Crystal, Space group, System, Functional, Vacuum work function [eV]
(010) orthorhombic CaCuIrLa surface, No. 38, film 10.1 angstroms in thickness, PBEsol, 3.32
AlMg₂Zn₂, -, "(100) film, around 13 Å in thickness, indices relative to the ordered structure's axes, outermost Mg exchanged for In", r2SCAN, 4.33
(100) tetragonal AgCuGe₂La surface, No. 119, film 4.3 angstroms in thickness, r2SCAN, 3.78
Ta3NbC, C2/m, "(110) surface, 12.5 Å film", PBEsol, 3.63